First-principles data

Within HSE06 hybrid DFT, Sr4Mg4GaSn3 (#6) (remark: doubtful: it includes the strain energy of another functional's geometry) is found to have a ΔH_mix relative to SrMgSn (Pnma) and SrMgGa (Pnma) of 4.133 meV/atom.